trigonal Co2Ga3 in P-3m1, mercury-for-gallium substitution (Hg_Ga) (11-fold site), dopant: Hg, 5.56% / HSE06 hybrid DFT / density of electronic states g(E) within roughly 0.4 eV on either side of the Fermi level 0.546 states/eV per atom
SmRu3B2 in P6/mmm, La substituting for Sm, 1 in 6 / r2SCAN meta-GGA / density of electronic states g(E) within roughly 0.4 eV on either side of the Fermi level 0.895 states/eV per atom / electron spin polarization in an energy window around E_F 41.17 % / total magnetic moment per cell 22.77 μB / maximum site-projected spin moment 5.413 μB
hexagonal Zr6RhAl2 in P-62m / r²SCAN+SOC / density of electronic states g(E) within roughly 0.4 eV on either side of the Fermi level 0.960 states/eV per atom
HfTi2Al4 in I4/mmm, Pb substituting for Al, 1 in 16 / MS-PBEl / density of electronic states g(E) within roughly 0.4 eV on either side of the Fermi level 0.665 states/eV per atom
tetragonal MgRh4Zn2In in P4/mmm, gold-for-magnesium substitution (Au_Mg), substitution level 1/4 / WC / density of electronic states g(E) within roughly 0.4 eV on either side of the Fermi level 0.568 states/eV per atom
Hf6In2N in Fm-3m / HLE17 / density of electronic states g(E) within roughly 0.4 eV on either side of the Fermi level 0.869 states/eV per atom
trigonal Zr2TiMo3N6 in P312, neutral zirconium on the molybdenum site (Zr_Mo) (site 3 of 3), 36-site supercell / OFR2 / density of electronic states g(E) within roughly 0.4 eV on either side of the Fermi level 0.374 states/eV per atom
monoclinic CoPtGe2 in P21/m, neutral missing germanium atom (v_Ge) (6-fold site), 32-site supercell / DFT (PBEsol) / density of electronic states g(E) within roughly 0.4 eV on either side of the Fermi level 0.475 states/eV per atom
monoclinic Ti4Al in C2/c, tin-for-aluminum substitution (Sn_Al), substitution level 1/6 / HSE06 hybrid DFT (remark: doubtful: the average over energy may be far from the value at the Fermi level itself, and can even change the other way) / density of electronic states g(E) within roughly 0.4 eV on either side of the Fermi level 0.762 states/eV per atom
monoclinic La3Rh18Ga2Si10 in C2, intermediate defect pair / SOGGA / density of electronic states g(E) within roughly 0.4 eV on either side of the Fermi level 0.391 states/eV per atom
AlB2-type WB2 in P6/mmm / r²SCAN-L / density of electronic states g(E) within roughly 0.4 eV on either side of the Fermi level 0.460 states/eV per atom
hexagonal Y4As3Te in P63/mmc, neutral missing arsenic atom (v_As) (site 1 of 2), 48-site supercell / r²SCAN+SOC / density of electronic states g(E) within roughly 0.4 eV on either side of the Fermi level 0.299 states/eV per atom